Formula, Case, Method, Remark, C_Q(¹⁷O) [MHz]
amorphous In-Ga-Zn-O (In:Ga:Zn = 2:1:1), "O atom (bonded to 3 In and 1 Zn at 1.96 to 2.26 Å), undefected host, quenched structure no. 2", r2SCAN with semicore states, such values missed their lab check; a learned potential made the glass, 2.22
amorphous In-Ga-Zn-O (In:Ga:Zn = 1:1:2), "O atom (bonded to 1 In, 1 Ga and 2 Zn; 3.82 Å from the defect) at an O vacancy (charge 0; the missing O was bonded to 1 In and 3 Zn; nearest metals In at 1.6 Å, Zn at 1.8 Å, Zn at 2.3 Å, Zn at 2.4 Å and Ga at 3.6 Å)", LAK on r2SCAN geometries, such values missed their lab check; a learned potential made the glass, 1.91
amorphous In-Ga-Zn oxide (In:Ga:Zn = 1:3:2), "O atom (bonded to 1 In, 1 Ga and 2 Zn; 2.69 Å from the defect) at an O vacancy (charge +2; the missing O was bonded to 1 In and 2 Ga; nearest metals Ga at 2.2 Å, In at 2.6 Å, Ga at 3.0 Å, Zn at 3.4 Å and In at 3.5 Å)", HSE06 on r2SCAN geometries, such values missed their lab check; a learned potential made the glass; includes a lasting rearrangement of the glass, -3.27
InGaZnO4 in a low-density amorphous state at 5.24 g/cm³, "O atom (bonded to 1 In, 1 Ga and 1 Zn at 1.82 to 2.15 Å), undefected host, quenched structure no. 7", r2SCAN with semicore states, such values missed their lab check; a learned potential made the glass, 5.22